DFT results

r²SCAN gives Fe4MgGe6 (space group I-42m, No. 121) a product of resistivity and electron mean free path along the least favourable axis of 393 ×10⁻¹⁶ Ω m².
r²SCAN predicts that Ga3Ni5Si2 (space group Cmcm, No. 63) has a product of resistivity and electron mean free path along the least favourable axis of 21.8 ×10⁻¹⁶ Ω m².
r²SCAN gives Ni3Ho2B6 (space group Cmmm, No. 65) a product of resistivity and electron mean free path along the least favourable axis of 24.5 ×10⁻¹⁶ Ω m² and a charge-current spin polarization P_j of 8 %.
r²SCAN gives CaPt2Au10 (space group Fmmm) a product of resistivity and electron mean free path along the least favourable axis of 23.4 ×10⁻¹⁶ Ω m².
r²SCAN+rVV10 gives Au2BaAsSe4 (space group I222, No. 23) a product of resistivity and electron mean free path along the least favourable axis of 63.3 ×10⁻¹⁶ Ω m².
r²SCAN gives Fe4Zr3Ge4 (space group Immm, No. 71) a product of resistivity and electron mean free path along the least favourable axis of 50.6 ×10⁻¹⁶ Ω m².
r²SCAN predicts that Y4NiSeS2 (space group P2/m) has a product of resistivity and electron mean free path along the least favourable axis of 27.8 ×10⁻¹⁶ Ω m².
r²SCAN gives LaSc4Pd5 (space group P4/mmm) a product of resistivity and electron mean free path along the least favourable axis of 41.3 ×10⁻¹⁶ Ω m².
r²SCAN gives Au12Cu6Pd (space group R-3, No. 148) a product of resistivity and electron mean free path along the least favourable axis of 11.0 ×10⁻¹⁶ Ω m².
r²SCAN predicts that Y3CoNi (space group C2/m) has a product of resistivity and electron mean free path along the least favourable axis of 62.1 ×10⁻¹⁶ Ω m².
r²SCAN gives AgY2Si2 (space group P4/mbm, No. 127) a product of resistivity and electron mean free path along the least favourable axis of 18.8 ×10⁻¹⁶ Ω m².
r²SCAN gives Al3Co2Ti (space group P4/mmm, No. 123) a product of resistivity and electron mean free path along the least favourable axis of 24.5 ×10⁻¹⁶ Ω m².
r²SCAN gives NbZr2B6 (space group P6/mmm, No. 191) a product of resistivity and electron mean free path along the least favourable axis of 10.3 ×10⁻¹⁶ Ω m².
r²SCAN gives Au3Cu2Pd3 (space group Immm, No. 71) a product of resistivity and electron mean free path along the least favourable axis of 18.6 ×10⁻¹⁶ Ω m².
r²SCAN+rVV10 predicts that TaMnS4 (space group P2/m, No. 10) has a product of resistivity and electron mean free path along the least favourable axis of 140 ×10⁻¹⁶ Ω m² and a charge-current spin polarization P_j of 58 %.
r²SCAN+rVV10 gives In2GaBi (space group P21/m) a product of resistivity and electron mean free path along the least favourable axis of 14.7 ×10⁻¹⁶ Ω m².